First-principles data

[HSE06 ΔSCF on r2SCAN+rVV10 geometries] dehydrated a-SiO2 (strained, exposed Si sites, 1.4 free OH nm⁻²), C atom (in C5H5; bonded to H and 2 C; one of 4 alike) of reacted MgCp2 (split into C5H5Mg (on O) and C5H5 (on Si)), adsorbate coverage of 0.69 per nm² (remark: its lab check passed, but had no case like this; one small patch, and a learned potential made the glass; the surface is metastable, as it has a lower form; other products may be lower): C 1s binding energy (referenced to the vacuum level of the adsorbate-free surface, calibrated to one measured line) = 290.15 eV
[PBEsol ΔSCF on r2SCAN+rVV10 geometries] hydroxyl-covered monoclinic ZrO2(-111) with a bridging OH density of 4.5 × 10¹⁴ cm⁻², C atom (in C9H24N3Zr; bonded to 2 H, N and C; one of 3 alike) of the adsorbed product of the step O-H* + Zr(NEtMe)4 → O-Zr(NEtMe)3* + HNEtMe, adsorbate coverage of 0.75 per nm² (remark: its lab check passed, but had no case like this; the product may have lower forms): C 1s binding energy (referenced to the vacuum level of the adsorbate-free surface, calibrated to one measured line) = 290.16 eV
[HSE06 ΔSCF on r2SCAN+rVV10 geometries] (OH + H)/Ge(100)-(2×1) (one pair per dimer, all OH on one side of the row), C atom (in C6H18HfN3; bonded to 3 H and N; one of 6 alike) of the adsorbed product of the step O-H* + Hf(NMe2)4 → O-Hf(NMe2)3* + HNMe2, adsorbate coverage of 0.78 per nm² (remark: its lab check passed, but had no case like this; the product may have lower forms): C 1s binding energy (referenced to the vacuum level of the adsorbate-free surface, calibrated to one measured line) = 290.29 eV
[RPBE ΔSCF on r2SCAN+rVV10 geometries] pristine NiSi(010) in the Pnma setting with b as the smallest lattice parameter, C atom (in C2H5S; bonded to 3 H and C) of reacted EtSH (split into C2H5S (on Si) and H (on Si)), adsorbate coverage of 0.89 per nm² (remark: its lab check passed, but had no case like this; the thin slab distorts; the surface is metastable, as it has a lower form; other products may be lower): C 1s BE (vs. EF, one-point calibration to experiment) = 285.18 eV